First-principles data

ZrSi$_3$C$_3$Sn in P3m1 was studied in DFT (PBEsol), where its formation energy equals 0.29 eV per atom.
SrSnN$_2$ in P4/nmm was studied in PET-MAD-S 1.6 (machine-learned potential), where its formation energy equals -0.46 eV per atom.
Within MACE-MPA-0 (machine-learned potential), ordered Mg$_{0.5}$Cd$_{0.5}$S$_{0.5}$Se$_{0.5}$ in P3m1 is found to have a formation energy of -0.98 eV per atom.
Within DFT (PBE), MgGeSi in R3m is found to have a formation energy of 0.01 eV per atom.
ordered MoSe$_{0.5}$Te$_{1.5}$ in P3m1 was studied in DFT (PBEsol) (remark: doubtful: it includes the strain energy of another functional's geometry), where its formation energy equals -0.34 eV per atom.
In experiments on Si3N4 (P31c), the formation enthalpy is -828.9 kJ/mol (α). α-Si3N4 in P31c was studied in PBE+D3 (remark: doubtful: it includes the strain energy of another functional's geometry), where its formation energy equals -1.18 eV per atom.
AlB2-type yttrium diboride was studied in WC, where its formation energy equals -0.63 eV per atom.
Pb$_3$C$_2$Ge in I$\bar{4}$m2 was studied in revPBE, where its formation energy equals 0.83 eV per atom.
CdPbTe$_2$ in R3m was studied in LAK, where its formation energy equals -0.46 eV per atom.
Sr2SnTiO6 in P4/mmm was studied in MACE-MPA-0 (machine-learned potential), where its formation energy equals -2.81 eV per atom.
Within MACE-MPA-0 (machine-learned potential), Ge3Ga2Se6 in R3m (remark: doubtful: it includes the strain energy of another functional's geometry) is found to have a formation energy of -0.32 eV per atom.
Within DFT (PBE), Hf$_3$Zr$_3$TiN$_7$ in I4mm is found to have a formation energy of -1.74 eV per atom.
Y$_2$InPb$_5$ in I4/mmm was studied in MACE-MPA-0 (machine-learned potential), where its formation energy equals -0.31 eV per atom.
Within DFT (PBE), Ru2GeSi in P21 (remark: doubtful: it includes the strain energy of another functional's geometry) is found to have a formation energy of -0.36 eV per atom.
Cr$_2$SbTe$_2$ in P6$_3$/mmc was studied in PET-OMat-S (machine-learned potential) (remark: doubtful: it includes the strain energy of another functional's geometry), where its formation energy equals -0.08 eV per atom.
Within r2SCAN meta-GGA, CsSbSe$_2$ in P2/c (remark: doubtful: it includes the strain energy of another functional's geometry) is found to have a formation energy of -0.82 eV per atom.
CoPtNi$_2$ in R3m was studied in PET-OMat-S (machine-learned potential), where its formation energy equals 0.03 eV per atom.
TiMoN2 in P-6m2 was studied in RPBE, where its formation energy equals -0.73 eV per atom.
Within DFT (PBEsol), Pb$_3$ZrHf$_2$O$_9$ in Cmmm is found to have a formation energy of -2.60 eV per atom.
L12 TiRh$_3$ was studied in MACE-MPA-0 (machine-learned potential), where its formation energy equals -0.63 eV per atom.
In the lab, ZrO2 (phase not stated) shows a formation enthalpy of -1090 kJ/mol, or -3.78 eV/atom (298 K). zirconium oxide in Pca2$_1$ was studied in DFT (PBE), where its formation energy equals -3.44 eV per atom.
Au$_2$In$_3$Sb in R3m was studied in PET-OMat-S (machine-learned potential), where its formation energy equals -0.17 eV per atom.
ordered In$_{1.5}$Al$_{0.5}$O$_3$ in R$\bar{3}$ (R3 atomic arrangement with 12% mixed pairs) was studied in DFT (PBEsol), where its formation energy equals -1.97 eV per atom.
Within r2SCAN meta-GGA, HfZrSe4 in P21/c (remark: doubtful: it includes the strain energy of another functional's geometry) is found to have a formation energy of -1.43 eV per atom.
Within rev-vdW-DF2, Ca$_3$Cu$_2$O$_4$Cl$_2$ in I4/mmm is found to have a formation energy of -2.18 eV per atom.
As measured, ZnS (zincblende, F-43m) has a formation enthalpy of -206 kJ/mol (298.15 K). Within DFT (PBE), 15R-ZnS in R3m is found to have a formation energy of -0.80 eV per atom.
Within DFT-LDA, CdIn$_2$GeO$_6$ in P$\bar{6}$m2 is found to have a formation energy of -1.63 eV per atom.
Within LAK, TiMo3Se8 in Imm2 (remark: doubtful: it includes the strain energy of another functional's geometry) is found to have a formation energy of -0.70 eV per atom.
CuGaSi in F$\bar{4}$3m was studied in DFT (PBE), where its formation energy equals 0.11 eV per atom.
FeCoNi$_2$ in I$\bar{4}$m2 was studied in r2SCAN meta-GGA (remark: doubtful: it includes the strain energy of another functional's geometry), where its formation energy equals -0.05 eV per atom.
Na$_3$Zr$_3$In$_2$C$_2$ in P$\bar{4}$m2 was studied in r2SCAN meta-GGA, where its formation energy equals -0.01 eV per atom.
ordered Rb$_{0.5}$K$_{0.5}$HoS$_2$ in C2/m was studied in DFT (PBE), where its formation energy equals -1.81 eV per atom.